Simulation summary

formula	symmetry	system	method	volume [Å³ per atom]
Pd4Cu3Ge	I4/mmm	+1.2% biaxial strain in the (001) plane	MACE-MPA-0 (machine-learned potential)	14